Within r²SCAN, NaB2F7 (P1) is found to have a compression modulus of 11 GPa. NaCaAs (F-43m) was studied in r2SCAN+rVV10, where its E_form equals -1.0 eV atom⁻¹. Within HSEsol, LuCu2ScS4 (P3m1) is found to have an E_form of -1.5 eV atom⁻¹. Cu2ZnO4 (I41/a) was studied in r²SCAN, where its magnetic moment equals 0.0 μB per atom. Within r2SCAN+rVV10, RbCoI3 (Pm-3m) is found to have a density ρ of 5.01 g/cc, an energy relative to the most stable decomposition products of 132 meV per atom and a cohesive energy per atom of 2.76 eV atom⁻¹. AgCrF3 (C2/c) was studied in r2SCAN+U, where its calculated smallest direct gap equals 0.69 eV. Lu2OsIr3B4 (C2) was studied in r²SCAN, where its calculated bandgap energy equals 0.0 eV. Within r²SCAN, Mo3AlSi5 (I4mm) (NSP calculation) is found to have a compression modulus of 207 GPa. V3Mn3BeGe2 (P-62m) was studied in r²SCAN, where its E_form equals -0.3 eV atom⁻¹. Na2WTcO6 (P21/c) (metal: Na) was studied in r²SCAN, where its cathodic limit vs. Na equals 1.76 V, its theoretical Na capacity of the first reduction plateau equals 53 mAh/g, its oxidative stability limit versus sodium equals 2.80 V and its gravimetric capacity from sodium released in the initial oxidation step equals 47 mAh/g. AgHCl3 (Pnma) was studied in r²SCAN, where its E_form equals -0.5 eV atom⁻¹. Within rev-vdW-DF2, Cs2AgAuBr6 (I4/mmm) is found to have a density ρ of 5.22 g/cc and an energy relative to the most stable decomposition products of -8 meV per atom. In experiments on NaNO3 (R-3c), the cohesive energy is 3.7216 eV per atom (298 K). In experiments on NaNO3 (soda-niter, R-3c), the density is 2.261 g/cm³. NaNO3 (P-1) was studied in r²SCAN, where its density ρ equals 2.22 g/cc and its cohesive energy per atom equals 3.85 eV atom⁻¹. Within r2SCAN+rVV10, TlMn3GaO8 (R-3m) is found to have an E_form of -1.9 eV atom⁻¹. Cs2RbHgF5 (Cmmm) was studied in r²SCAN, where its magnetic moment equals 0.0 μB per atom. Within r2SCAN+rVV10, CoNpTe (F-43m) is found to have a max. atomic moment of 3.42 μB, a saturation magnetization of 0.00 T and a FM stabilisation energy against the most favourable competing order of -14 meV per magnetic atom.